DFT results

Calculations on a Si atom (bonded to 4 Si at 2.35 to 2.36 Å; 9.2 Å into the Si from the interface) in a stack of SiO2-covered Si(001) (model #2) with HSE06 (remark: one small model of the interface) yield a q_Si (IAO, ground state) of 0.00 e.
Calculations on a Si atom (bonded to 4 C at 1.80 to 1.91 Å; 1.8 Å from the defect's centre; 1.4 Å into the 4H-SiC from the interface at the C face (000-1) of 4H-SiC) at a C dangling bond (backed by three Si) (charge -1; 0.8 Å into the 4H-SiC from the interface at the C face (000-1) of 4H-SiC) in a stack of SiO2 on the polar faces of 4H-SiC (model 2) with HSE06 (remark: one small model of the interface) yield a q_Si (IAO, ground state) of 1.06 e.